1. MoOBr₃* → MoBr₃* + O* on Mo(321): rev-vdW-DF2 (remark: further bonds break past the saddle) Mo-O bond length in the transition state (breaking bond) 2.46 Å, TS imaginary mode frequency with a frozen slab (absolute value) 83 cm-1, Q_ads^TS (Bader, net) -2.09 e, ZPE correction to the forward barrier -0.02 eV